Computed values

With r²SCAN+rVV10, we obtain for a cluster of 5 Mo atoms on the bare IrO2(110) surface (lowest heaped or upright form) (remark: the thin slab distorts) a shortest Mo-Mo distance within the cluster of 2.30 Å, a shortest distance to a surface O atom of 1.95 Å, a net Bader charge on the cluster of 3.62 e, a net Hirshfeld spin moment on the cluster of 1.7 μB and an adhesion energy against the free cluster frozen in this shape (positive if bound) of 17.21 eV.